DFT results

compound & space group & case & functional & result \\
\hline
CaAuAl & P4/nmm & In substituting for Al, 1 in 8 & r2SCAN+SOC & density of states within about 0.4 eV of the Fermi level 0.435 states/eV per atom \\
merenskyite (PdTe$_2$) & - & calcium-on-palladium substitution ($\mathrm{Ca_{Pd}}$), substitution level 1/9 & GGA-PBEsol & density of states within about 0.4 eV of the Fermi level 0.557 states/eV per atom \\
CoNi2Cu3Al6 & Cmmm & - & GGA-PBEsol & density of states within about 0.4 eV of the Fermi level 0.323 states/eV per atom; spin polarisation near the Fermi level -1.32 %; shear modulus (Hill average) 67.82 GPa; Young's modulus (Hill average) 177.5 GPa; largest spin moment on one atom 0.115 μB; Poisson's ratio (Hill average) 0.309 \\
Ni$_3$Ti$_2$Si$_4$ & P2$_1$/c & hafnium-on-titanium substitution ($\mathrm{Hf_{Ti}}$), substitution level 1/8 & r²SCAN & density of states within about 0.4 eV of the Fermi level 0.428 states/eV per atom \\
VMoS$_2$Se$_2$ & P$\bar{6}$m2 & neutral vanadium vacancy ($\mathrm{Vac_{V}}$), supercell size: 24 atoms & rev-vdW-DF2 & density of states within about 0.4 eV of the Fermi level 0.386 states/eV per atom; spin polarisation near the Fermi level -0.35 %; net spin moment of the cell 0.388 μB; largest spin moment on one atom 0.109 μB \\
TiPtNi3Al5 & P1 & neutral Ni vacancy (next to 8 Al, 2 Ni and 2 Pt), 30-atom cell & vdW-DF-cx & density of states within about 0.4 eV of the Fermi level 0.494 states/eV per atom \\
Pt$_4$ScMgSi$_2$ & Amm2 & - & optB88-vdW & density of states within about 0.4 eV of the Fermi level 0.306 states/eV per atom \\
η2-CuAl & C2/m & gallium-on-copper substitution ($\mathrm{Ga_{Cu}}$) (site 2 of 3), Ga doping level: 20% & r2SCAN+SOC & density of states within about 0.4 eV of the Fermi level 0.262 states/eV per atom \\